* Mn2Ga2Se5 in P-3m1, no. 164: r2SCAN+rVV10 magnetic moment per atom 0.00 μB/atom
* NiSe in P63/mmc, no. 194: DFT-r2SCAN magnetic moment per atom 0.00 μB/atom
* Li2MoCl4 in P4/mcc, no. 124: r2SCAN+U+rVV10 E_form -1.58 eV/atom
* FeSiO3 perovskite: DFT-r2SCAN max. atomic moment 3.41 μB, saturation magnetisation μ_0M_s 0.00 T, E(lowest non-FM order) − E(FM) -30 meV per magnetic atom